Simulation summary

Q: What does r2SCAN+rVV10 give for the (001) surface of Cs5Ba4Nb4O16 (P-1)?
A: The surface energy is 0.19 J/m².

Task: estimate the r²SCAN result for the (11-22) surface plane of PtYAs (P-6m2).
Answer: surface energy 1.07 J/m²

Q: What does r²SCAN give for the (301) surface plane of PbPt8 (I4/mmm)?
A: The surface energy is 1.32 J/m².

Task: estimate the HSE06 result for Zr6Nb2O17 (C2).
Answer: calculated least direct gap 4.55 eV and calculated band gap with spin-orbit coupling 4.45 eV

Task: estimate the r2SCAN+rVV10 result for BaPtSe2 (Cmcm).
Answer: shear modulus 18 GPa and Young's modulus 46 GPa

Q: What does r²SCAN give for Zn2Pt4K (P4/mmm)?
A: The net moment is 0.00 μB per atom.

Q: What does r2SCAN+U give for the (0001) surface plane of AlCdO2 (R-3m)?
A: The work function is 4.82 eV.

Task: estimate the r²SCAN result for La5Ti2O12 (C2/m).
Answer: volume 15.2 Å³ per atom

Q: What does r²SCAN give for NdGeTaO6 (P312) (remark: 4f levels left out)?
A: The calculated least direct gap is 4.16 eV.

Q: What does HSE06 give for VAgRb2Se4 (Fddd)?
A: The calculated band gap is 1.98 eV.

Task: estimate the r²SCAN result for Nb12Ta6LiC15S6 (P31m).
Answer: bulk modulus 126 GPa

Q: What does PBEsol give for ordered CuSe0.5S0.5 (I-42d)?
A: The net moment is 0.00 μB per atom.